When orthorhombic FeHfI<sub>3</sub>Cl<sub>3</sub> (space group Pmn2<sub>1</sub>) is calculated with r2SCAN+rVV10, the crystal density is 4.71 g cm⁻³ and the crystal binding energy relative to isolated atoms is 3.76 eV atom⁻¹.